DFT results

[r²SCAN] TaGeSi(0001) surface (P3212), 8.9 Å slab (remark: doubtful): density of states within about 0.2 eV of the Fermi level = 0.666 states/eV per atom
[r2SCAN+D3(BJ)] SnO (tin oxide) (Pmn21), freestanding sheet, 2L: electron affinity = 3.04 eV [experimental value: SnO (P4/nmm): electron affinity = 3.8 eV (printed film about 4 nm thick, UPS)]